We ran r²SCAN on the 96 O atoms in InGaZnO$_4$ (amorphous, low density, 5.24 g/cm³) (quenched sample no. 1, free of defects) (remark: not checked against measurements; a learned potential made the glass) and found that its average initial-state O 1s binding energy shift of the 3 atoms bonded to 1 In and 3 Zn, relative to the average over all O atoms is 0.27 eV.
We ran r2SCAN+rVV10 on the reaction MoF5* + H2 → MoHF4* + HF on amorphous Si3N4 with 4.3 NH2 and 4.3 NH per nm², carrying the product of N-H* + MoF6 → N-MoF5* + HF (1.16 nm² cell) (remark: its edge-sharing tetrahedra may be unusually reactive; one patch of a glass that a learned potential made; the precursor's own reaction is doubtful; the slab has a lower form) and found that its d_Mo-H (new bond, product state) is 1.67 Å.